titanium trialuminide in No. 139, substitutional iron on the aluminum site (Fe_Al) (site 2 of 5), dopant: Fe, 4.17% | PBEsol+DMFT | largest lasting magnetic moment of any d shell in the paramagnetic regime 1.305 μB | largest instantaneous d-shell magnetic moment 2.115 μB
Ga₄HgSb₄Te in No. 160 | hybrid DFT (HSE06) | average volume per atom 30.1 Å^3/atom
Sr₃SeTe₂ in No. 164 | DFT (PBEsol) (remark: doubtful: it relaxed to a cell whose proportions differ from the given one's by over 8%) | electron band mass 0.35 m_e
V3Mo2Ru in P4/mmm, (110) surface, 4.3 Å film | DFT (r2SCAN) (remark: doubtful) | density of states N(E) averaged over approximately EF ± 0.2 eV 1.223 states/eV per atom
zinc-blende magnesium sulphide | DD-RSH-CAM | calculated largest eigenvalue gap in the neighborhood of the Fermi level 5.580 eV | calculated HOMO-LUMO energy gap ΔEHL 5.580 eV
ZnCu₂AuY₄ in No. 166, substitutional cadmium on the gold site (Cd_Au), 1-in-4 replacement | HSEsol | density of states N(E) averaged over approximately EF ± 0.4 eV 0.565 states/eV per atom
Ga₂Ni₂Sr in No. 70, (001) face, 9.4 Å thick film | optPBE-vdW | density of states N(E) averaged over approximately EF ± 0.2 eV 0.670 states/eV per atom
SnCdAg₂Se₄ in No. 6, substitutional chlorine on the selenium site (Cl_Se) (site 1 of 4), dopant: Cl, 25% | vdW-DF3-opt2 | calculated HOMO-LUMO energy gap ΔEHL 0.000 eV
BiScSe in No. 129, neutral hydrogen in an interstitial position (Hᵢ), supercell size: 24 atoms, reference: pure elements | DFT (PBEsol) | defect formation energy 0.22 eV
PtBa₂ in No. 166, (11-20) face, 6.8 Å thick film | DFT (PBEsol) | density of states N(E) averaged over approximately EF ± 0.2 eV 0.677 states/eV per atom
Al₂Au₄YMg in No. 166, neutral gold-site vacancy (V_Au) (14-fold site), supercell of 32 atoms | DFT (r2SCAN) | mean radial shift ⟨Δr⟩ of the defect's first neighbours (negative if inward) -0.052 Å | maximum host-atom displacement 0.205 Å
Y₃MgBa₃Se₈ in No. 166, substitutional tellurium on the selenium site (Te_Se) (6-fold site), 1-in-16 replacement | DFT (r2SCAN) | substitution energy E_sub 1.19 eV